First-principles data

Task: estimate the PET-OMAD-S (machine-learned potential) result for TiTa$_2$W$_3$ (P2/m, #10).
Answer: bulk modulus 216 GPa

Q: What does GGA-PBEsol give for the (11-20) face of Cd$_5$S$_2$SeTe$_2$ (R3m, #160) (6.5 Å film)?
A: The calculated smallest direct gap is 1.518 eV.

Q: What does DFT-LDA give for the (110) surface of MnRhP4 (P2/m) (7.3 Å film) (remark: doubtful)?
A: The mean distance to the nearest neighbour is 2.196 Å, the distance between the film's outermost nuclei is 5.542 Å and the shortest distance between two atoms is 2.144 Å.

Q: What does r²SCAN give for the point defect N$_\text{O}$ (next to 1 Co and 3 Cr) in CoMgCr$_4$O$_8$ (F-43m, #216) (6.25% N) (remark: not the ground state)?
A: The lattice constant a is 8.343 Å, the mean distance from the doped site to its 4 nearest neighbours is 1.942 Å and the change in volume per atom is -0.492 %.